r2SCAN+rVV10 predicts that Cs2RbLuCl6 (cesium rubidium lutetium chloride) (Fm-3m, No. 225) has a formation energy from the elements of -2.5 eV atom⁻¹. r2SCAN meta-GGA predicts that rock-salt ScS has a formation energy from the elements of -2.1 eV atom⁻¹. When ScS (Fm-3m) is measured, the formation enthalpy is -413 kJ/mol (NaCl type, 298 K). r2SCAN meta-GGA predicts that a chemically disordered alloy of (In0.104Sc0.896)2O3 (Ia-3, No. 206) has a formation energy from the elements of -3.6 eV atom⁻¹. r2SCAN+rVV10 gives PuS2Br2 (C2/m, No. 12) a formation energy from the elements of -1.4 eV atom⁻¹. r2SCAN+rVV10 gives Nb3SeI7 (P3m1) a formation energy from the elements of -0.7 eV atom⁻¹. r2SCAN+rVV10 predicts that a chemically disordered alloy of B0.929Sb0.071N (P21/m, No. 11) (remark: The cell didn't keep the structure that is given, since its atoms moved up to 1.6 Å from their sites, the atoms of one kind of site moved 0.34 Å together and it was strained by 21%, so its values are those of a distorted form) has a formation energy from the elements of -1.2 eV atom⁻¹. r2SCAN+rVV10 gives a chemically disordered alloy of MgZnSe (Mg fraction 0.75) (P63mc, No. 186) a formation energy from the elements of -1.3 eV atom⁻¹. r2SCAN meta-GGA gives chalcopyrite AgGaSe2 (I-42d) a formation energy from the elements of -0.5 eV atom⁻¹. Experiment gives AgGaSe2 (I-42d) a formation enthalpy of -239.4 kJ/mol, or -0.6203 eV/atom (298 K, EMF). r2SCAN+rVV10 predicts that PaSiBr (R-3m, No. 166) has a formation energy from the elements of -1.0 eV atom⁻¹. r2SCAN meta-GGA gives the Fe-Zn compound Fe7Zn (I4/mmm, No. 139) a formation energy from the elements of 0.0 eV atom⁻¹. r2SCAN meta-GGA gives a chemically disordered alloy of NiAlGa (Ga fraction 0.5) (Pm-3m, No. 221) a formation energy from the elements of -0.5 eV atom⁻¹. r2SCAN meta-GGA gives SrV4O8 (strontium vanadium oxide) (C2/m, No. 12) a formation energy from the elements of -2.7 eV atom⁻¹. r2SCAN meta-GGA gives a chemically disordered alloy of Ba3V0.5P1.5O8 (R-3m, No. 166) a formation energy from the elements of -3.1 eV atom⁻¹. r2SCAN+rVV10 predicts that Mg2SnBr6 (magnesium tin bromide) (P-31m, No. 162) has a formation energy from the elements of -1.4 eV atom⁻¹. r2SCAN+rVV10 gives Sr6GaN (C2/m) a formation energy from the elements of -0.3 eV atom⁻¹. r2SCAN meta-GGA gives a chemically disordered alloy of Hf2Ge0.5Ni0.5 (I4/mcm, No. 140) a formation energy from the elements of -0.5 eV atom⁻¹. r2SCAN+U gives a random alloy of LaV0.75Co0.25O3 (P21/c) a formation energy from the elements of -3.1 eV atom⁻¹. r2SCAN meta-GGA gives a random alloy of MnCrB (I4/mcm) a formation energy from the elements of -0.2 eV atom⁻¹. r2SCAN+rVV10 predicts that VPbO3Cl (Pnma, No. 62) has a formation energy from the elements of -2.1 eV atom⁻¹. r2SCAN meta-GGA gives a chemically disordered alloy of Al3.5Ni0.5C3 (R-3m, No. 166) a formation energy from the elements of 0.0 eV atom⁻¹. r2SCAN meta-GGA gives a chemically disordered alloy of Cu2ZnSi0.125Ge0.875S4 (Pmn21, No. 31) a formation energy from the elements of -0.6 eV atom⁻¹. r2SCAN+rVV10 predicts that a chemically disordered alloy of In0.5Y0.5Te (Fm-3m, No. 225) has a formation energy from the elements of -1.1 eV atom⁻¹. r2SCAN meta-GGA gives a chemically disordered alloy of Mn5Si0.75Ge2.25 (P63/mcm, No. 193) a formation energy from the elements of -0.2 eV atom⁻¹. r2SCAN+rVV10 predicts that HgTcBr4 (mercury technetium bromide) (P-1, No. 2) has a formation energy from the elements of -0.5 eV atom⁻¹.